First-principles data

| Formula | System | Theory | Remark | Impurity segregation energy from the most stable site in the ruthenium bulk (negative if the impurity is bound) [eV] |
|---|---|---|---|---|
| interstitially dissolved oxygen at the asymmetric 77° boundary between (9 -5 -4 -3) and (-3 8 -5 -7) facing planes in hcp ruthenium | position 35 in the MLIP stability order of 116 sites (most stable = 1), coverage of 1.09 solute atoms per nm² | DFT (r2SCAN) | not checked against measurements; the solute changed the boundary's structure; it moved off that site as it relaxed | -1.33 |